a-InGaZnO4 cooled at a rate of 270 × 10¹² K/s, Ga atom (bonded to 4 O; 3.60 Å from the defect) at interstitial H (charge +1; as a hydroxyl; nearest metals Ga at 2.4 Å, In at 2.6 Å, In at 2.8 Å, Zn at 2.9 Å and Ga at 3.1 Å) | LAK on r2SCAN geometries (remark: such values missed their lab check; a learned potential made the glass) | C_Q(⁷¹Ga) -13.9 MHz